Calculated properties

## Mo3Si on Si(111), with segregated F
r²SCAN with HSE06 band edges results
remark: this method failed its lab check
electron injection barrier: 0.57 eV
hole injection barrier: 0.55 eV